## Hf3Zr3C4N2 in P-3m1, B dopant on a N site (B_N), sublattice concentration 1/6
DFT (LDA) results
electronic DOS in a window of about ±0.4 eV centered on the Fermi energy: 0.185 states/eV per atom

## Co6HfGe4 in P-6m2
DFT-PBEsol results
electronic DOS in a window of about ±0.4 eV centered on the Fermi energy: 0.782 states/eV per atom

## SrNiCuGa in R3m, Li dopant on a Cu site (Li_Cu), sublattice concentration 1/8
DFT-r2SCAN results
electronic DOS in a window of about ±0.4 eV centered on the Fermi energy: 0.537 states/eV per atom

## ScAg4 in I4/m, Pb dopant on an Ag site (Pb_Ag), 4.17% Pb doping
HISS results
electronic DOS in a window of about ±0.4 eV centered on the Fermi energy: 0.233 states/eV per atom

## Ag6Cu in I4/mmm, neutral vacant Cu site (Va_Cu), 35-atom simulation cell
DFT-r2SCAN results
electronic DOS in a window of about ±0.4 eV centered on the Fermi energy: 0.268 states/eV per atom

## Ti3AlB4 in Pmmm
DFT-HSE06 results
electronic DOS in a window of about ±0.4 eV centered on the Fermi energy: 0.315 states/eV per atom

## LaPt2Ag3 in P6/mmm, Y substituting for La, 1 in 6
rev-vdW-DF2 results
electronic DOS in a window of about ±0.4 eV centered on the Fermi energy: 0.353 states/eV per atom

## rhodium triphosphide in Im-3, Fe dopant on a Rh site (Fe_Rh), sublattice concentration 1/8
DFT-HSE06 results
electronic DOS in a window of about ±0.4 eV centered on the Fermi energy: 0.093 states/eV per atom

## TiNb2Ge2 in P4/mbm
r²SCAN+rVV10 results
electronic DOS in a window of about ±0.4 eV centered on the Fermi energy: 0.381 states/eV per atom

## MoCrC2 in P-3m1, neutral antisite C on the Cr sublattice (C_Cr) (site 2 of 2), 32-atom simulation cell
vdW-DF3-opt1 results
electronic DOS in a window of about ±0.4 eV centered on the Fermi energy: 0.491 states/eV per atom

## Ta3TiC4 in I4/mmm, Hf dopant on a Ti site (Hf_Ti), sublattice concentration 1/4
DFT-PBEsol results
electronic DOS in a window of about ±0.4 eV centered on the Fermi energy: 0.306 states/eV per atom

## TiW6 in R-3m
HSE03 results
electronic DOS in a window of about ±0.4 eV centered on the Fermi energy: 0.399 states/eV per atom